Computed values

ruthenium (Ru) (space group P63/mmc, No. 194), Te substituting for Ru at the I2 intrinsic stacking fault on (0001) | DFT (r2SCAN) (remark: this method missed its lab check; the reference site may not be converged) | Δγ per 1% of sites (dilute random solution estimate): -52.8 mJ/m²